{"compound": "cubic Ni2InSn", "space_group": "Fm-3m", "system": "(110) surface plane, 4.5 Å film", "method": "PBE", "surface energy [J/m2]": 0.6}
{"compound": "tetragonal MnNi2", "space_group": "I4/mmm", "system": "(110) surface plane, 5.6 Å film", "method": "PBE", "E_vac − EF [eV]": 4.5}